surface reaction Mo(C2H4)Br3_ads → MoBr3_ads + C2H4_ads over Mo(110) / RPBE//rev-vdW-DF2 (remark: a lower path, on which other bonds change too, may exist; a reactant or product has no intact minimum; further bonds break past the saddle) / activation barrier from the adsorbed reactant 0.88 eV
the reaction CF3CO* → CF2CO* + F* on Ru(0001) / optB88-vdW//rev-vdW-DF2 (remark: the same calculation in rev-vdW-DF2 missed its lab check) / activation barrier from the adsorbed reactant 0.72 eV
N2_ad → 2 N_ad on Rh(111) with a preadsorbed Cl layer of 7.0 atoms nm⁻², 1.01 nm² surface supercell / r²SCAN+rVV10//rev-vdW-DF2 (remark: the same calculation in rev-vdW-DF2 missed its lab check on clean surfaces' barriers; the layer rearranges into a higher form than its reference, and a lower one may exist; the slab's lower magnetic state isn't used) / activation barrier from the adsorbed reactant 3.33 eV / reverse activation barrier from the separately adsorbed products 2.33 eV / energy of the transition state relative to the gas-phase reactant 3.21 eV